Calculated properties

Formula & Symmetry & System & Theory & Remark & Result & lab value \\
\hline
wurtzite-stannite CdCu2SiSe4 & - & - & a search for surface states (r2SCAN+rVV10) & - & calculated extension of empty surface states into the gap from the conduction band edge 0.00 eV; calculated intrusion of filled surface bands into the bulk gap 0.00 eV; calculated energy range of the band gap covered by surface states 0.00 eV & - \\
orthorhombic CsSCN & #62 & - & r2SCAN+rVV10 & - & calculated density 3.12 g/cm³; signed distance to the hull of all other phases (positive above) 9 meV per atom; cohesive energy (E_coh) 4.67 eV/atom & density = 2.98 g/cm³ (orthorhombic) \\
Nb10C7 & C2/m & (151) surface & RPBE & - & DFT (RPBE) adsorption energy for O* -2.228 eV & - \\
orthorhombic In2SrO4 & #62 & (410) surface & r²SCAN & - & surface energy per unit area 1.26 J m⁻² & - \\
trigonal IrBe35O36 & #156 & - & r²SCAN & - & net magnetic moment μ 0.00 Bohr magnetons per atom & - \\
orthorhombic AlBa4Si3 & #25 & point defect Ne_i & r²SCAN & - & binding energy of a single interstitial Ne atom -0.76 eV; volume change on inserting one Ne atom 17.4 Å^3; Ne-induced change in net cell magnetic moment (one atom added) -0.01 μ_B & - \\
6H-SiC & - & - & G0W0 with the Wannier-Mott model (from r2SCAN) & estimated for the indirect exciton, with the direct one at 4.37 eV, and with the binding by the Wannier-Mott model & calculated G0W0+BSE optical gap 3.17 eV & band gap = 2.86 eV (6H, 300 K) \\
tetragonal Zn3Pd & #139 & - & r2SCAN with the RPA's correction & - & average E_f of a set of vacancies after RPA correction 0.98 eV & - \\